Calculated properties

With r2SCAN meta-GGA, we obtain for the (1 1 0) face of Ni8Ru (space group #139) (slab thickness = 10.5 Å) a surface energy of 2.54 J/m2.
With HSE06 hybrid DFT, we obtain for the (0 0 1) face of In2Ag3Au2 (space group #12) (slab thickness = 13.1 Å) a work function of 4.10 eV.
With DFT-LDA, we obtain for the (11-20) surface of K3Cl2I (space group P-3m1) (11.4 Å film) an electron affinity of 2.08 eV.
Calculations on a neutral vacant C site (Va_C) (site 2 of 2) in Hf8C3N2 (space group #12) (26-atom supercell) with r2SCAN+SOC yield a density of states within about 0.4 eV of the Fermi level of 0.488 states/eV per atom.
With GGA-PBEsol, we obtain for Hf2CSb (space group #166) a volume of 17.2 Å³/atom.
With rVV10, we obtain for the (0001) face of Ni2Co (space group #164) (slab thickness = 6.0 Å) a work function of 5.07 eV.
Calculations on ordered Cs0.75Rb0.25F2 (space group #71) with r2SCAN meta-GGA yield a volume of 20.5 Å³/atom.
With SOGGA, we obtain for the (1 1 0) face of In2Pd3Sb (space group #63) (slab thickness = 12.2 Å) a density of states within about 0.2 eV of the Fermi level of 0.485 states/eV per atom.